Calculated properties

We ran DFT (PBEsol) on InAs in C2/m, monoclinic and found that its mean As-site bond distance (CN = 14) is 3.264 Å.